Simulation summary

HfMnSi (Pnma), substitutional As impurity at the Si site (As_Si), x_As = 12.5% | DFT (r2SCAN) | density of states within about 0.4 eV of the Fermi level: 0.640 states/eV per atom | spin polarisation near the Fermi level: -14.98 % | net spin moment of the cell: 19.32 μB | largest spin moment on one atom: 2.717 μB
AlO₆Sr₂Zr (I4/mmm) | DFT (r2SCAN) | density of states within about 0.4 eV of the Fermi level: 0.470 states/eV per atom